Calculated properties

With BEEF-vdW, we obtain for the (10-10) surface of ScNiSn (space group P-62m) (6.2 Å film) (remark: doubtful: it includes the strain energy of another functional's geometry) a γ_surf of 1.41 J/m^2.
With rMS-RPBEl, we obtain for a substitutional phosphorus impurity at the indium site in indium(III) nitride (1-in-24 replacement) a calculated gap between the highest occupied and lowest unoccupied levels of 0.000 eV.
Calculations on Pb5Co2Gd2Si (space group Amm2, orthorhombic) with PBEsol yield a magnetic moment of 1.38 μ_B/atom.
Calculations on a substitutional magnesium impurity at the thallium site in SnTlBr3 (space group R3c, rhombohedral) (1-in-6 replacement) with HSE06 (remark: doubtful: the moment doesn't fit the electron count, so bands are partly filled on this k-mesh) yield a calculated width of the largest electronic gap close to EF of 1.748 eV, a calculated gap between the highest occupied and lowest unoccupied levels of 0.000 eV, a net spin magnetization integrated over the cell of 0.500 μB and a maximum local spin moment of 0.065 μB.
Calculations on a (100)-oriented surface of Ruddlesden-Popper dibarium stannate (space group I4/mmm, tetragonal) (film 4.2 angstroms in thickness) with PET-OMat-S (machine-learned potential) yield a γ_surf of 0.65 J/m^2.
With r2SCAN+rVV10, we obtain for a (100)-oriented surface of CoFeCaC2 (space group I-4m2, tetragonal) (film 5.1 angstroms in thickness) a mean density of states in a window of roughly ±0.2 eV centred on EF of 0.455 states/eV per atom.
Calculations on the (10-10) surface of ScMoO2 (space group R-3m) (4.4 Å film) with LDA (remark: doubtful) yield a mean density of states in a window of roughly ±0.2 eV centred on EF of 0.301 states/eV per atom.
Calculations on a neutral Zr vacancy (site 2 of 5) in Zr12AgAl3 (space group P4/mmm) (32-atom cell) with HSE06 yield a mean density of states in a window of roughly ±0.4 eV centred on EF of 0.735 states/eV per atom.
With PBEsol, we obtain for a neutral Mo vacancy (site 3 of 3) in WMo5N6 (space group R32) (48-atom cell, from the pure elements) an E_f of -0.73 eV.
With r2SCAN, we obtain for a substitutional antimony impurity at the tellurium site in a sheet of tungsten telluride (1-in-24 replacement) (remark: doubtful) a work function Φ of 5.03 eV.
With r2SCAN+D3(BJ), we obtain for the neutral selenium self-interstitial in ordered Hf0.25Zr0.75S1.5Se0.5 (space group P1, triclinic) (24-atom host supercell) a calculated width of the largest electronic gap close to EF of 0.801 eV and a calculated gap between the highest occupied and lowest unoccupied levels of 0.801 eV.
Calculations on a neutral vacancy on the lanthanum sublattice in La4Te7 (space group Cmm2, orthorhombic) (33-atom host supercell) with r2SCAN yield a mean density of states in a window of roughly ±0.4 eV centred on EF of 0.286 states/eV per atom.
Calculations on a substitutional tellurium impurity at the arsenic site in Cr3Sr2As2O2 (space group C2, monoclinic) (1-in-8 replacement) with HSE12 yield a net spin magnetization integrated over the cell of 12.51 μB and a maximum local spin moment of 3.643 μB.
Calculations on AlCu2Ba (space group R-3m, rhombohedral) with HSEsol yield a calculated electronic band gap of 0.00 eV.
Calculations on a neutral vacancy on the palladium sublattice (site 4 of 5) in Sn3Pd12Nb (space group P4/mmm, tetragonal) (32-atom host supercell) with OFR2 yield a mean density of states in a window of roughly ±0.4 eV centred on EF of 0.408 states/eV per atom.
With r2SCAN, we obtain for S substituting for As (site 4 of 4) in Ga3Al2PAs4 (space group P1) (1 in 12) a calculated width of the largest electronic gap close to EF of 1.591 eV and a calculated gap between the highest occupied and lowest unoccupied levels of 0.000 eV.